Crystal & Space group & Method & E$_{form}$ [eV atom⁻¹] \\
\hline
CdGaAlSTe$_2$Se & P1 & r2SCAN meta-GGA & -0.71 \\